Computed values

According to HISS, Nb substituting for La (site 1 of 2) in cubic La2O3 in Ia-3 (1 in 16) (remark: doubtful: the moment doesn't fit the electron count, so bands are partly filled on this k-mesh) has a calculated maximum bandgap in the neighbourhood of the Fermi energy of 3.117 eV, a calculated energy gap between occupied and unoccupied states of 0.000 eV, a net spin magnetisation per cell of 1.75 μ_B and a largest local spin magnetic moment μ_spin of 0.604 μ_B. When La2O3 (C-form, Ia-3) is measured, the optical gap is 5.6 eV (film, onset of strong absorption, UV absorption edge).

At the DFT (PBEsol) level, AlTiSiN in P63mc shows a density of states N(E) averaged over approximately EF ± 0.2 eV of 0.597 states/eV per atom.

According to PET-OMat-S (machine-learned potential), a neutral Sc vacancy in ScTi3As2 in I4mm (30-atom cell, from the pure elements) has a formation enthalpy of 2.9 eV.

At the vdW-DF-cx level, Al_{Zn} (site 2 of 4) in Hf3VZn8 in #8 (1 in 24) shows a density of states N(E) averaged over approximately EF ± 0.4 eV of 0.698 states/eV per atom, a spin polarisation near the Fermi level of -18.94 %, a net spin magnetisation per cell of 5.733 μ_B and a largest local spin magnetic moment μ_spin of 2.047 μ_B.

At the BEEF-vdW level, Au_{Fe} in fcc Fe in #225 (1 in 27) shows an energy of substitution of 0.4 eV.

At the r2SCAN meta-GGA level, a (010)-oriented CuInS2 surface in #33 (7.7 Å film) shows an E_surf of 0.5 J/m^2.

At the DFT (PBEsol) level, a (110)-oriented RhNi4 surface in #139 (5.4 Å film) shows a ⟨dNN⟩ of 2.414 Å, an extent of the slab's atomic coordinates along the surface normal of 3.692 Å and a minimum distance between any two atoms of 2.376 Å.

At the optB88-vdW level, the (010) surface of RbGeF2Cl in P21/m (9.0 Å film) (remark: doubtful: it includes the strain energy of another functional's geometry) shows an E_surf of 0.3 J/m^2.

According to mBEEF, Ni2As in Fm-3m has a density of states N(E) averaged over approximately EF ± 0.4 eV of 0.802 states/eV per atom.

At the r2SCAN meta-GGA level, N_{O} (next to 2 Ru) in Ba2TiRuO6 in #123 (1 in 18) shows an energy of substitution of 2.4 eV.

According to r2SCAN+rVV10, Hf2Ta3V2C7 in #160 has a density of states N(E) averaged over approximately EF ± 0.4 eV of 0.338 states/eV per atom.

According to HSE06 hybrid DFT, V_{Rb}^{×} in RbCaCl3 in #161 (30-atom cell) has a calculated maximum bandgap in the neighbourhood of the Fermi energy of 6.509 eV, a calculated energy gap between occupied and unoccupied states of 0.000 eV, a net spin magnetisation per cell of 1 μ_B and a largest local spin magnetic moment μ_spin of 0.172 μ_B.